First-principles data

compound	space group	case	functional	summed spin population Σρ(Ru) [electrons]	summed spin population Σρ(Si) [electrons]
diamond cubic Si	No. 227	Ru(i) defect, +1 charge state, electron spin 1/2, approximately tetragonal (D_2d) center	r2SCAN on HSE06 geometries	0.53	0.47